Computed values

1. KNaCaSiS4 [No. 24]: HSE06 hybrid DFT computed bandgap energy 3.91 eV
2. In2Al3BiSb4 [R3m]: HSE06+D3 net magnetization 0.00 μB per atom
3. CsTl2LaSeS2 [P21/m]: r2SCAN+rVV10 bulk modulus B_0 21 GPa
4. NaLi3Be2F8 [No. 51]: r2SCAN meta-GGA static dielectric constant 7.3
5. MgHfN2 [No. 156]: r2SCAN meta-GGA net magnetization 0.00 μB per atom
6. Ba3Mn7O10 [No. 47]: r2SCAN+U volume per atom 13.8 Å3/atom
7. RbKLiFeF6 [No. 216]: PBEsol, at 300 K with vibrations mean atomic volume at T = 300 K from the PBEsol functional with lattice vibrations 13.87 Å3/atom
8. GaGe6As [No. 121]: r2SCAN meta-GGA net magnetization 0.00 μB per atom
9. CoSc6N4 [I4/mmm]: r2SCAN meta-GGA computed bandgap energy 0.00 eV
10. Cu4NbPSe3 [No. 160]: r2SCAN meta-GGA net magnetization 0.00 μB per atom
11. Ga4SnSb3 [I-42m], (114) surface: r2SCAN meta-GGA surface energy γ 0.61 J/m2
12. MgTi4S7(0001) surface [No. 164]: r2SCAN+rVV10 surface energy γ 0.18 J/m2
13. Na6BeO4 [No. 186]: r2SCAN meta-GGA net magnetization 0.00 μB per atom
14. MnRuSn [Cmcm]: r2SCAN meta-GGA net magnetization 0.00 μB per atom
15. Hf3C2N [No. 139], spin-orbit: if heavy: the Boltzmann equation for a metal (on r2SCAN's electron-phonon coupling, with PBEsol's spin-orbit correction) phonon-limited electrical resistivity at 300 K 12.98 μΩ cm, lowest principal value of ρ_e-ph at 300 K from r2SCAN with any correction for spin-orbit interaction 12.90 μΩ cm, resistivity anisotropy ρ_max/ρ_min (r2SCAN, with any spin-orbit correction) 1.01, conduction-electron mean free path at 300 K calculated with r2SCAN plus any correction for spin-orbit interaction 11.6 nm, Drude relaxation time at 300 K (r2SCAN, with any spin-orbit correction) 11.6 fs, ρ(300 K) for 8 nm × 8 nm wire (r2SCAN, SOC-corrected where applicable) 23.4 μΩ cm
16. IrPS [Pmn21]: HSE06 hybrid DFT computed E_g^dir 2.91 eV
17. AlHS [R3m]: HSE06+D3 maximum phonon frequency ω_max at Γ (HSE06, no NAC) 1999 cm⁻¹, HSE06 IR intensity ratio I_max/ΣI 45 %, maximum IR mode intensity calculated with HSE06 818 km/mol per formula unit, volume-normalized sum of all IR mode intensities calculated with HSE06 33.86 km/mol per Å³
18. RhIr3O8 [No. 65]: r2SCAN meta-GGA computed bandgap energy 0.00 eV
19. Ta3B8 [Fmmm]: linear response in r2SCAN total EPC strength 0.32
20. La3Zn2N3 [I4/mmm]: r2SCAN, for the best-conducting or the mean polarisation (remark: above a zero of ε1 at 1.03 eV that is too damped to count) energy ħω_pl of the lowest plasma resonance (highest-conductivity or mean polarisation) 12.43 eV
21. pyrochlore Bi2Sn2O7 [Fd-3m], (110) surface: r2SCAN meta-GGA (remark: may be polar) surface energy γ 1.19 J/m2
22. CuPS [No. 62]: TASK computed min. direct gap minus E_g (TASK mGGA) 0.16 eV
23. Bi2Nb3Te5(110) surface [No. 217]: r2SCAN+rVV10 (remark: may be polar) surface energy γ 0.98 J/m2
24. KAgIn2Se4 [No. 166]: r2SCAN+rVV10 net magnetization 0.00 μB per atom
25. Bi4Fe3CrO12 [No. 1]: r2SCAN, an upper bound potential well depth ΔE of the polar state 6.6 meV/atom, energy barrier for polarization reversal 7.7 meV/atom
26. TaV3O10 [P1]: r2SCAN+U with the gap of HSE06, with independent particles optical constant k of the film at 248 nm 1.67, 248 nm refractive index (RI) of the film 2.79
27. Sc2TeS [No. 194]: r2SCAN meta-GGA modulus of rigidity (G) 51 GPa, Young's modulus 128 GPa
28. PbCoGeO4 [P21]: r2SCAN+U (remark: the magnetic order is undecided) maximum local magnetic moment 2.52 Bohr magnetons, magnetization 0.00 T, E(lowest non-FM order) − E(FM) -2 meV per magnetic atom
29. ZrTi3B8 [No. 191]: r2SCAN meta-GGA bulk modulus B_0 255 GPa
30. Os2B [No. 194]: DFT (PBEsol) ΔH_f 0.01 eV/atom
31. Mn2Co4GeSi [P4/mmm]: phonons alone in PBEsol, with the spins held in order, at 300 K phonon-limited electrical resistivity at 300 K 11.80 μΩ cm, mean free path of conduction electrons at 300 K limited by lattice vibrations alone 11.9 nm
32. 4H-GaN [No. 186]: G0W0 with spin-orbit coupling computed bandgap energy 3.38 eV [experimental value: GaN (hexagonal, P63mc): band gap 3.36 eV (300 K)]